First-principles data

atomic Si adsorbed on Si-terminated Mo3Si(110) precovered with 8.9 C per nm², 1.35 nm² cell by rev-vdW-DF2 (remark: the surface itself rearranges; the layer rearranges into a higher form than its reference, and a lower one may exist; an adsorbed atom has sunk below the surface; an adsorbed state may be short-lived; may include a further rebuilding of the surface) => shortest bond from adsorbate Si to surface Si 2.29 Å, shortest bond from adsorbate Si to surface Mo 2.51 Å